ordered In₀.₅Ga₀.₅As₀.₇₅Sb₀.₁₂₅P₀.₁₂₅ [Pm, monoclinic] was studied in HSEsol (remark: doubtful: it includes the strain energy of another functional's geometry), where its energy of mixing from In2Ga2As3Sb and In2Ga2As3P in the R3m structure equals 7.664 meV/atom.